Calculated properties

## α-Al2O3 [R-3c], carbon atom occupying an oxygen lattice site (C_O), 1×10^20 uncharged defects per cm³, each with 2 unpaired electrons, mean over directions
r²SCAN + T-matrix and Boltzmann transport results
remark: this method missed its lab check; leaves out scattering by the defect's spin or reorientation
decrease in the lattice contribution to the thermal conductivity at room temperature: 6.3 %
added lattice thermal resistivity Δ(1/κ_L) at room temperature: 1.7 m K/kW

## ZnTe, tin atom occupying a tellurium lattice site (Sn_Te), q = -2, n_def = 1 × 10²⁰ cm⁻³, no scattering by free carriers
HSE06 (partly with r²SCAN force constants) + T-matrix and Boltzmann transport results
remark: the same calculation in r2SCAN missed its lab check on dopants that give free carriers; the defect's scattering is probably a little low; the change in the bonds probably reaches beyond the atoms calculated
decrease in the lattice contribution to the thermal conductivity at room temperature: 26 %
added lattice thermal resistivity Δ(1/κ_L) at room temperature: 20 m K/kW

## GaAs, gold interstitial (Au_i), q = +1, n_def = 1 × 10²⁰ cm⁻³, no scattering by free carriers
PBEsol (partly with r²SCAN force constants) + T-matrix and Boltzmann transport results
remark: the same calculation in r2SCAN missed its lab check on dopants that give free carriers; the defect's scattering is probably a little low; rough, as an atom is too loosely held to be harmonic
decrease in the lattice contribution to the thermal conductivity at room temperature: 60 %
added lattice thermal resistivity Δ(1/κ_L) at room temperature: 42 m K/kW

## ZnO, nitrogen atom occupying an oxygen lattice site (N_O), q = +1, S = 2/2, n_def = 1×10²⁰ cm⁻³, without phonon–carrier scattering, orientational average
HSE06 (partly with r²SCAN force constants) + T-matrix and Boltzmann transport results
remark: the same calculation in r2SCAN missed its lab check on dopants that give free carriers; the defect's scattering is probably a little low; leaves out scattering by the defect's spin or reorientation; from a small supercell, whose images affect the defect strongly
decrease in the lattice contribution to the thermal conductivity at room temperature: 54 %
added lattice thermal resistivity Δ(1/κ_L) at room temperature: 22 m K/kW

## AlSb, sulfur atom occupying an antimony lattice site (S_Sb), q = +1, n_def = 1 × 10²⁰ cm⁻³, no scattering by free carriers
r²SCAN + T-matrix and Boltzmann transport results
remark: this method missed its lab check on dopants that give free carriers; the defect's scattering is probably a little low
decrease in the lattice contribution to the thermal conductivity at room temperature: 51 %
added lattice thermal resistivity Δ(1/κ_L) at room temperature: 16 m K/kW

## diamond (C), substitutional nickel atom (Ni_C), q = +2, n_def = 1 × 10²⁰ cm⁻³, no scattering by free carriers
r²SCAN + T-matrix and Boltzmann transport results
remark: this method missed its lab check on dopants that give free carriers
decrease in the lattice contribution to the thermal conductivity at room temperature: 74 %
added lattice thermal resistivity Δ(1/κ_L) at room temperature: 1.2 m K/kW

## InAs, tungsten atom occupying an indium lattice site (W_In), q = +1, S = 2/2, without phonon–carrier scattering, n_def = 1×10²⁰ cm⁻³
r²SCAN + T-matrix and Boltzmann transport results
remark: this method missed its lab check on dopants that give free carriers; the defect's scattering is probably a little low; leaves out scattering by the defect's spin or reorientation; the host's gap nearly or wholly closes in this functional
decrease in the lattice contribution to the thermal conductivity at room temperature: 26 %
added lattice thermal resistivity Δ(1/κ_L) at room temperature: 14 m K/kW